First-principles data

HSE06@PBE predicts that GeSiO₄(100) surface (No. 31) (7.0 Å thick) has a calculated Eg^dir of 2.921 eV.

DFT (r2SCAN) gives Ge₂Si(100) surface (No. 12) (H-passivated thin film, t = 11.9 Å) an electron affinity χ of 3.28 eV.

DFT (PBEsol) gives MgZnSc₂Al₂O₈ (No. 44) a calculated density of 4.019 g/cc, an average nearest-neighbor distance of 1.959 Å, a length of lattice vector a of 5.853 Å, a b lattice parameter of 6.058 Å, a lattice constant c of 8.427 Å and a mean bond length at the Al site for 6-fold coordination of 1.950 Å.

rSCAN gives LiFeP(100) surface (No. 129) (3.6 Å thick) (remark: doubtful) a calculated band gap of 0.00 eV.